DFT results

At the LAK ΔSCF on r²SCAN geometries level, the nearest metal to an H on metal at an O vacancy holding one H (charge +1) in low-density a-InGaZnO$_{4}$ (ρ = 4.75 g/cm³) (remark: not checked against measurements; a learned potential made the glass) shows a scatter (1σ) of the core-level Zn 2p binding-energy shift (over 4 sites where that is Zn) of 0.27 eV.